DFT results

- dicobalt hexacarbonyl tert-butylacetylene adsorbed on bare cubic TaN(100), distorted, non-dissociative adsorption, θ = 0.65 nm⁻²: r²SCAN+rVV10 (remark: a lower magnetic state wasn't used; partly dissociated, with a bond stretched by over 18%; the thin slab distorts; the surface is metastable, as it has a lower form) shortest bond from adsorbate C to surface Ta 2.23 Å, shortest bond from adsorbate O to surface Ta 2.12 Å, largest change in Co-Co bond length on adsorption 0.634 Å, largest change in C-O bond length on adsorption 0.109 Å, largest change in Co-C bond length on adsorption 0.097 Å